Computed values

c-Si, O-N pair ($\mathrm{O_{i}}$–$\mathrm{N_{Si}}$), charge 0, C1 symmetry, local vibrational mode: the 2nd highest of 4 by RPBE at r²SCAN's lattice -> harmonic wavenumber (64-site cell, one k-point) 729 cm-1
NH$_2$-terminated α-cristobalite SiO$_2$(101) (4.9 NH$_2$/nm²), band of the antisymmetric deformation of CH3 bonded to C (mixed with the scissor of CH2 bonded to C and N; antisymmetric deformation of CH3 bonded to N; 7 modes per cell) at the reacting site after the step N-H* + Hf(NEtMe)4 → N-Hf(NEtMe)3* + HNEtMe, slab model with a cell area of 1.6 nm² by PBEsol (remark: such values missed their lab check in r2SCAN+rVV10; one of several forms of this termination; the product may have lower forms) -> harmonic wavenumber (intensity-weighted mean) 1412 cm-1